First-principles data

Crystal; Theory; Energy change in the hop [eV]; Migration barrier [eV]
carbon migrating along a path of two O-substituting CH2 units joined by Si⁴⁺ at the -0.6%-strained interface between (110) silicon and SiO2 (model D, around site 25, with Si–O–Si angles of 141° and 127°); PET-MAD (a learned potential); 3.04; 4.01
P hopping along Si²⁺-O-Ge(for Si²⁺) at a Si(001)/SiO2 interface, model B (across 7: Si-O-Si 137°); HSE06 (CP2K, on a learned potential's structure); -0.650; 0.659
C hop NH (O site) → Si⁴⁺ → O at SiO2/Si(001) (model A, around site 4, Si-O-Si = 126° and 162°, ε = +4.0%); PET-MAD (a learned potential); 1.84; 3.27
Ge migration along O–Si⁴⁺–O at the Si(110)/SiO2 interface (model A, site 8, Si–O–Si angles 129° and 153°); PET-MAD (a learned potential); -0.231; 0.527
As hopping along Si²⁺-Si²⁺-O at a Si(110)/SiO2 interface, model A (entry 42: Si-Si 2.34 Å, Si-O-Si 145°); PET-MAD (a learned potential); -1.19; 0.379
S hopping along O-Si⁴⁺-NH(for O) in amorphous SiO2, model E (around 72: Si-O-Si 129° and 133°) at +4.0% strain; PET-MAD (a learned potential); -0.389; 1.18
oxygen hop along the Si(0)–Si(II)–O pathway (entry 30, Si–Si bond 2.39 Å, Si–O–Si angle 141°) at the interface between (001) silicon and SiO2 (model A, strained by +3.0%); r²SCAN (VASP, relaxed); 5.08; 5.18
Se hopping along Si²⁺-O-Si⁴⁺ at a Si(001)/SiO2 interface, model A (across 15: Si-O-Si 142°) with charge +1; PET-MAD (a learned potential); 0.591; 0.649
N migrating via a 119° Si⁴⁺-O-Si⁴⁺ linkage (across linkage 1) in model A of the amorphous SiO2 network; r²SCAN (VASP, relaxed, arrangements: 3, test path: True); 0.056; 0.835
Si migration along O-Si⁴⁺-O at the Si(001)/SiO2 interface (model A, around site 4, Si-O-Si angles 126° and 162°); PET-MAD (a learned potential); 0.0513; 1.62
thallium moving along the O-Sc-O linkage formed by scandium substitution for Si⁴⁺ in model C of the interface between Si(110) and SiO2 (around site 3, Si-O-Si angles of 123° and 161°); PET-MAD (a learned potential); 1.19; 3.33
As hopping along Si²⁺-O-Sn(for Si²⁺) at a Si(001)/SiO2 interface, model B (across 7: Si-O-Si 137°); PET-MAD (a learned potential); -0.856; 0.0371
hop of bismuth along Si(III)-O-Si(IV) at the interface between silicon (110) and SiO2 (structural model C, across site 5 with a bond angle of 132° at O); r²SCAN (CP2K, relaxed, test path: True); 0.0627; 0.642
interfacial B hop via Si³⁺-O-Si⁴⁺ ((111) Si/SiO2, model A, crossing site 40, θ(Si-O-Si) = 159°); PET-MAD (a learned potential); 0.131; 1.15
a-SiO2 model C with C migrating around site 72 along O-Si(IV)-O (Si-O-Si = 135° and 128°); PET-MAD (a learned potential); 0.0633; 2.69
silicon migration across the Ge–O–Si²⁺ bridge (no. 10, germanium in place of another Si²⁺, Si–O–Si = 139°) in model A of the (001) silicon/SiO2 interface strained by +6.0%; r²SCAN (VASP, on a learned potential's structure); 0.913; 2.17
single Te diffusion step along Si(2+)-O-Si(3+) at the interface of SiO2 with (110) silicon (model C, across site 28, bridge angle 144°, applied strain +3.0%); PET-MAD (a learned potential); 0.852; 1.21
Li diffusion (q = +1) via the O–Si⁴⁺–O path around site 30 (∠Si–O–Si = 153° and 157°) in Si(001)/SiO2 interface model B at a strain of +1.0%; HSE06 (CP2K, on relaxed structures); -0.153; 0.298
O hopping along Si²⁺-BH(for O)-Si⁴⁺ at a thick Si(001)/SiO2 interface, model F (across 25: Si-O-Si 159°) at +2.5% strain; PET-MAD (a learned potential); -0.395; 2.76
S hopping along Ge(for Si¹⁺)-Te(for O)-Si⁴⁺ at a Si(111)/SiO2 interface, model C (across 20: Si-O-Si 135°); PET-MAD (a learned potential); 0.00439; 1.22
Si⁰–Si²⁺–O diffusion pathway for beryllium at the interface between (001) silicon and SiO2 (model A, entry 12: Si–Si = 2.33 Å, Si–O–Si = 138°) subjected to -3.5% strain; HSE06 (VASP, on relaxed structures); -1.18; 0.378
Sb diffusion via the Si²⁺-Si³⁺-O pathway at a SiO2/Si(001) interface (model B, entry 6: d(Si-Si) = 2.32 Å, ∠Si-O-Si = 137°); HSE06 (VASP, on relaxed structures); 0.543; 1.38
S hopping along Si³⁺-O-Pt(for Si⁴⁺) at a Si(110)/SiO2 interface, model C (across 12: Si-O-Si 136°) at -0.1% strain; PET-MAD (a learned potential); -2.41; 0.274
Si hopping along Si¹⁺-O-C(for Si⁴⁺) at a Si(110)/SiO2 interface, model A (across 28: Si-O-Si 150°); PET-MAD (a learned potential); -0.0989; 1.55
Ge(Si2+ site)-O-Si2+ migration pathway of gallium in Si(001)/SiO2 interface structure B (strain +3.0%, across #13, Si-O-Si = 143 deg); DFT-HSE06; 1.05; 1.31
Tl hopping along O-Si⁴⁺-O at a rough Si(001)/SiO2 interface (around 20: Si-O-Si 142° and 172°); PET-MAD (a learned potential); 5.04; 5.34
S migrating via a 119° Si⁴⁺-O-Si⁴⁺ linkage (across linkage 1) in model A of the amorphous SiO2 network; HSE06 (VASP, on relaxed structures); -0.0569; 0.838
S hopping along Si³⁺-Se(for O)-Si⁴⁺ at a Si(111)/SiO2 interface, model A (across 20: Si-O-Si 140°); PET-MAD (a learned potential); -0.0336; 1.47
S hopping along Si⁴⁺-O-C(for Si⁴⁺) in amorphous SiO2, model A (across 28: Si-O-Si 140°); PET-MAD (a learned potential); -0.747; 0.558
sulfur migrating along Si⁰-Si¹⁺-PH, where PH takes the place of the oxygen atom, at the interface between (111)-oriented silicon and SiO2 (structure E, entry no. 21, 2.38 Å Si-Si bond, 127° Si-O-Si angle); PET-MAD (a learned potential); 0.547; 1.95
gallium moving along the O-Y-O linkage formed by yttrium substitution for Si⁴⁺ in model C of the interface between Si(110) and SiO2 (around site 1, Si-O-Si angles of 123° and 144°); PET-MAD (a learned potential); 0.306; 0.379
P hopping along Si²⁺-CH2(for O)-Si⁴⁺ at a Si(001)/SiO2 interface, model A (across 21: Si-O-Si 148°); PET-MAD (a learned potential); 0.163; 1.62